{"compound": "ZrHf2O6", "space_group": "Cm", "method": "GGA-PBEsol", "average electron effective mass [m_0]": 2.12}
{"compound": "Zn3SbI3", "space_group": "Pm", "method": "MS-PBEl", "average electron effective mass [m_0]": 0.17}
{"compound": "Sb₂GeO₅", "space_group": "#36", "method": "GGA-PBEsol", "average electron effective mass [m_0]": 0.58}
{"compound": "MgCuInS₃", "space_group": "#8", "method": "optPBE-vdW", "average electron effective mass [m_0]": 0.15}
{"compound": "MgCdGe₂P₃As", "space_group": "#1", "method": "vdW-DF3-opt1", "average electron effective mass [m_0]": 0.09}
{"compound": "K₂TlBiI₄Br₂", "space_group": "#1", "method": "r²SCAN", "average electron effective mass [m_0]": 0.55}
{"compound": "GaTaO₄", "space_group": "#65", "method": "AK13", "average electron effective mass [m_0]": 0.74}
{"compound": "Sc₂BiSb₅S₁₂", "space_group": "#1", "method": "r²SCAN", "remark": "doubtful", "average electron effective mass [m_0]": 0.77}
{"compound": "YSi₂TaSe₈", "space_group": "#119", "method": "HSE", "average electron effective mass [m_0]": 0.22}
{"compound": "LaPdSb", "space_group": "#216", "method": "TASK", "average electron effective mass [m_0]": 0.52}
{"compound": "PbCdSe2", "space_group": "R-3m", "method": "GLLB-SC", "average electron effective mass [m_0]": 0.21}
{"compound": "Ba2TiPbO6", "space_group": "Amm2", "method": "r²SCAN", "remark": "doubtful: two programs disagree under PBEsol", "average electron effective mass [m_0]": 0.46}
{"compound": "Ca₂MnI₆", "space_group": "#162", "method": "HLE17", "remark": "doubtful", "average electron effective mass [m_0]": 9.02}
{"compound": "Na₆Al₂As₃P", "space_group": "#8", "method": "r²SCAN", "average electron effective mass [m_0]": 0.19}
{"compound": "ZrSn₂O₆", "space_group": "#162", "method": "LDA", "average electron effective mass [m_0]": 0.38}
{"compound": "SrCa₄CdS₆", "space_group": "#12", "method": "AM05", "average electron effective mass [m_0]": 0.35}